Simulation summary

r²SCAN+rVV10 run on KSbH₂Br₈ (space group P1̄, No. 2) finished: average electron effective mass = 1.10 m₀
r²SCAN run on FrIrF₆ (space group C2/m, No. 12) finished: average electron effective mass = 40.00 m₀
r²SCAN+rVV10 run on C₁₀H₆Cu₂N₄ (space group C2/c, No. 15) finished: average electron effective mass = 4.40 m₀
r²SCAN+rVV10 run on Ba3SrS4 (space group P4/mmm) finished: average electron effective mass = 0.46 m₀